First-principles data

SiF4 adsorbed on Si-terminated PtSi(011) (axes b < a < c) precovered with 10.1 Si per nm², 1.58 nm² cell; rev-vdW-DF2; maximum F–Si bond distance in the adsorbate 1.58 Å